{"formula": "glassy aluminum phosphorus silicon oxide (P/(Al+P+Si) = 0.27, Si/(Al+P+Si) = 0.09)", "xc": "r2SCAN+rVV10", "remark": "a learned potential made the glass", "mass density ρ_m [g/cc]": 2.733, "Young's modulus [GPa]": 97.4, "average coordination number of the cations": 4.25, "bond length averaged over all bonds [Å]": 1.706, "energy of formation [eV per atom]": -2.94}
{"formula": "melt-quenched amorphous Fe-B-Co (22 at.% B and 21 at.% Co, balance Fe)", "xc": "r2SCAN meta-GGA", "remark": "a learned potential made the glass", "mass density ρ_m [g/cc]": 7.556, "mean coordination number ⟨r⟩": 12.2, "bond length averaged over all bonds [Å]": 2.449, "energy of formation [eV per atom]": 0.0110}
{"formula": "glassy Ge-Se-Ga-Sb (31 at.% Se, 12 at.% Ga and 11 at.% Sb, balance Ge)", "xc": "r2SCAN with HSE06's shift", "remark": "a learned potential made the glass", "optical constant n at 1550 nm": 4.309}
{"formula": "glassy Zr-Si-O (cation ratio Zr:Si = 82:18)", "xc": "r2SCAN meta-GGA", "remark": "a learned potential made the glass", "static k value": 18.6}
{"formula": "glassy indium magnesium gallium tungsten oxide (Mg/(In+Mg+Ga+W) = 0.21, Ga/(In+Mg+Ga+W) = 0.16, W/(In+Mg+Ga+W) = 0.07)", "xc": "r2SCAN with HSE06's shift", "remark": "a learned potential made the glass", "theoretical Tauc-plot optical bandgap [eV]": 2.99, "optical constant n at 633 nm": 2.029}
{"formula": "amorphous Hf68Y32 oxide", "xc": "r2SCAN meta-GGA", "remark": "a learned potential made the glass", "static k value": 18.4}
{"formula": "glassy titanium niobium tantalum oxide (Nb/(Ti+Nb+Ta) = 0.44, Ta/(Ti+Nb+Ta) = 0.09)", "xc": "r2SCAN with HSE06's shift", "remark": "a learned potential made the glass", "theoretical Tauc-plot optical bandgap [eV]": 4.04, "optical constant n at 633 nm": 2.336}
{"formula": "glassy hafnium aluminum titanium silicon oxide (Al/(Hf+Al+Ti+Si) = 0.26, Ti/(Hf+Al+Ti+Si) = 0.24, Si/(Hf+Al+Ti+Si) = 0.23)", "xc": "r2SCAN with HSE06's shift", "remark": "a learned potential made the glass", "theoretical Tauc-plot optical bandgap [eV]": 4.36, "optical constant n at 633 nm": 1.924}
{"formula": "glassy HfAlZrON (20.8 at.% Hf, 15.6 at.% Al, 3.6 at.% Zr, 35.4 at.% O and 24.6 at.% N)", "xc": "r2SCAN+rVV10", "remark": "a learned potential made the glass", "mass density ρ_m [g/cc]": 7.283, "Young's modulus [GPa]": 160, "average coordination number of the cations": 5.25, "bond length averaged over all bonds [Å]": 2.041, "energy of formation [eV per atom]": -2.66}
{"formula": "glassy aluminum strontium oxide (Al0.88Sr0.12O1.44)", "xc": "r2SCAN with HSE06's shift", "remark": "a learned potential made the glass", "theoretical Tauc-plot optical bandgap [eV]": 5.44, "optical constant n at 633 nm": 1.674}
{"formula": "glassy Se-Te-Ge (33 at.% Te and 17 at.% Ge, balance Se)", "xc": "r2SCAN meta-GGA", "remark": "a learned potential made the glass", "static k value": 15.4}
{"formula": "glassy niobium lead tellurium oxide (Nb/(Nb+Pb+Te) = 0.32, Pb/(Nb+Pb+Te) = 0.07)", "xc": "r2SCAN meta-GGA", "remark": "a learned potential made the glass", "static k value": 25.1}
{"formula": "amorphous La88Si12 oxynitride with 22% N", "xc": "r2SCAN with HSE06's shift", "remark": "a learned potential made the glass", "theoretical Tauc-plot optical bandgap [eV]": 3.34, "optical constant n at 633 nm": 2.192}
{"formula": "glassy IGTO (In:Sn:Ga = 53:34:13)", "xc": "r2SCAN with HSE06's shift", "remark": "a learned potential made the glass", "optical constant n at 633 nm": 2.081}
{"formula": "glassy strontium aluminum silicon lanthanum oxide (Al/(Sr+Al+Si+La) = 0.32, Si/(Sr+Al+Si+La) = 0.15, La/(Sr+Al+Si+La) = 0.12)", "xc": "r2SCAN meta-GGA", "remark": "a learned potential made the glass", "ΔE_f [eV per atom]": -3.227}
{"formula": "glassy zirconium titanium tantalum silicon oxide (Ti/(Zr+Ti+Ta+Si) = 0.21, Ta/(Zr+Ti+Ta+Si) = 0.19, Si/(Zr+Ti+Ta+Si) = 0.1)", "xc": "r2SCAN meta-GGA", "remark": "a learned potential made the glass", "static k value": 19.5}